Calculated properties

Compound; Space group; Case; Theory; Remark; Result; experiment
CaLiSn; I4/mmm; -; WC; -; lowest optical phonon at the zone centre (negative if imaginary) 61.00 cm⁻¹; -
Na4H3F; I4/mmm; -; PBEsol; without LO-TO splitting; highest zone-center phonon frequency 815 cm-1; -
AlZn3; R-3m; -; PET-OMat-S (machine-learned potential); -; lowest optical phonon at the zone centre (negative if imaginary) 89.96 cm⁻¹; -
RuRhInSn; F-43m; -; optB88-vdW; -; formation energy 0.0 eV/atom; -
MoP2; C2/m; -3% biaxial strain in the (001) plane; PBEsol; doubtful: the average over energy may be far from the value at the Fermi level itself, and can even change the other way; density of states within about 0.2 eV of the Fermi level 0.203 states/eV per atom; -
HfMnAu4; C2/m; +3% shear strain between [010] and [100]; r2SCAN; without LO-TO splitting; highest zone-center phonon frequency 187 cm-1; -
LiCdPTe4; I-4; -2.4% uniaxial strain along [110]; HSE06; -; "lattice constant c 10.71 Å; density 4.603 g/cm³; mean distance to the nearest neighbour 2.551 Å; shortest distance from Cd to its first shell of neighbours 2.834 Å; longest distance from Cd to its first shell of neighbours 2.838 Å; mean transverse strain 0.796 %"; -
BaZrPt; P4/nmm; -; r2SCAN; -; "lattice constant a 4.820 Å; lattice constant c 7.444 Å; density 8.135 g/cm³; mean distance to the nearest neighbour 2.942 Å"; -
ordered Mg0.5Zn0.5SnAs2; I-4; -; PBEsol; without LO-TO splitting; highest zone-center phonon frequency 302 cm-1; -
2H-ZnS; -; +6.75% shear strain between [1-100] and [0001]; vdW-DF3-opt2; -; lowest optical phonon at the zone centre (negative if imaginary) 66.56 cm⁻¹; -
Cu3Sn; P63/mmc; -1.5% biaxial strain in the (11-20) plane; PET-MAD-S 1.6 (machine-learned potential); without LO-TO splitting; highest zone-center phonon frequency 231 cm-1; -
IrIn6; P4/mmm; -1.5% biaxial strain in the (110) plane; HISS; -; "density of states within about 0.2 eV of the Fermi level 0.400 states/eV per atom; energy relative to the unstrained cell 3.341 meV/atom; mean in-plane stress, positive in tension -1.672 GPa"; -
SrMgSi4; P6/mmm; -; PET-MAD-S 1.6 (machine-learned potential); -; lowest optical phonon at the zone centre (negative if imaginary) -48.28 cm⁻¹; -
Sr2SiAl7; P-4m2; -; r2SCAN; -; volume 22 Å³/atom; -
Zn3GaAlSe6; R3m; -; PBEsol; -; lowest optical phonon at the zone centre (negative if imaginary) 27.63 cm⁻¹; -
YZrSb; P4/nmm; -; optB88-vdW; without LO-TO splitting; highest zone-center phonon frequency 222 cm-1; -
Co2AlSi; Fm-3m; -; MACE-MPA-0 (machine-learned potential); -; "shear modulus (Hill average) 101.7 GPa; Young's modulus (Hill average) 266.3 GPa; elastic constant C11 319.5 GPa; elastic constant C12 189.7 GPa; elastic constant C44 137.4 GPa; Poisson's ratio (Hill average) 0.309"; -
NbC; P-6m2; -; PBEsol; -; lowest optical phonon at the zone centre (negative if imaginary) 504.3 cm⁻¹; -
CaMg; Cmmm; -; HSE06; -; density of states within about 0.4 eV of the Fermi level 0.675 states/eV per atom; -
ordered Mg0.75Zn0.25O; P-6m2; at 3 GPa; HSE06; -; theoretical band gap 4.2 eV; -
Cs2K3LiF6; C2; -; PBEsol; without LO-TO splitting; highest zone-center phonon frequency 394 cm-1; -
L12-ordered Pt3Co; -; -; r2SCAN; -; "density of states within about 0.4 eV of the Fermi level 0.791 states/eV per atom; spin polarisation near the Fermi level -18.13 %; highest zone-centre vibration of the computed cell 221.8 cm⁻¹; largest spin moment on one atom 2.283 μB"; ordered moment = 1.64 μB (L1_2 ordered, for Co, bulk, chemically ordered, polarized neutron scattering)
Nb6CN2; P312; -; LDA; -; density of states within about 0.2 eV of the Fermi level 0.332 states/eV per atom; -
Ba2CoGa; R3m; -; MS-B86bl; -; density of states within about 0.2 eV of the Fermi level 1.205 states/eV per atom; -